Calculated properties

Q: What does HSE06 hybrid DFT give for cubic BaSiGe (P2$_1$3, cubic)?
A: The calculated band gap is 0.4 eV.

Task: estimate the r2SCAN meta-GGA result for the (100) facet of tetragonal intermetallic Au$_4$Cu (I4/m, tetragonal) (6.4 Å thick film).
Answer: calculated band gap 0.0 eV

Task: estimate the GGA-PBEsol result for trigonal lanthanum aluminum carbide (LaAl$_2$C$_2$) (P$\bar{3}$m1, trigonal).
Answer: calculated band gap 0.0 eV

Q: What does DFT-LDA give for tetragonal intermetallic HfZrAu$_2$ (P4mm, tetragonal)?
A: The calculated band gap is 0.0 eV.

Q: What does HSE06 hybrid DFT give for 4H-zinc sulphide?
A: The calculated band gap is 3.5 eV.
In experiments on ZnS (P63mc), the band gap is 3.85 eV (4H).

Task: estimate the HSE06 hybrid DFT result for the (101) facet of tetragonal VMo$_4$GeSi$_2$ (I4/mcm, tetragonal) (4.3 Å thick film).
Answer: calculated band gap 0.0 eV

Task: estimate the GGA-PBEsol result for NaLi3Ti4Ir4Sn4 (P-43m).
Answer: calculated band gap 1.0 eV

Q: What does GAM give for the (110) facet of tetragonal intermetallic Ta$_3$WMo$_2$ (P4/mmm, tetragonal) (6.8 Å thick film)?
A: The calculated band gap is 0.0 eV.

Task: estimate the HSE06 hybrid DFT result for the (110) facet of tetragonal intermetallic Ti$_2$MoAu (P4/mmm, tetragonal) (9.1 Å thick film).
Answer: calculated band gap 0.0 eV

Q: What does DD-RSH-CAM give for Cs2GeF2Br2Cl2 (Fmmm)?
A: The calculated band gap is 6.2 eV.

Task: estimate the HSE06 hybrid DFT result for the (110) facet of tetragonal intermetallic MgTiTa (P4/nmm, tetragonal) (4.6 Å thick film).
Answer: calculated band gap 0.0 eV

Q: What does HISS give for rhombohedral platinum palladium germanide (Pt$_2$PdGe$_4$) (R$\bar{3}$m, rhombohedral)?
A: The calculated band gap is 0.0 eV.